Simulation summary

## SiH2(NEt2)2 adsorbed on chlorinated monoclinic HfO2(-111), with 2.3 terminal Cl and 6.9 bridging Cl per nm², coverage 0.57 per nm², intact
r²SCAN+rVV10 results
shortest nonbonded H···Hf distance between adsorbate H and surface Hf: 3.48 Å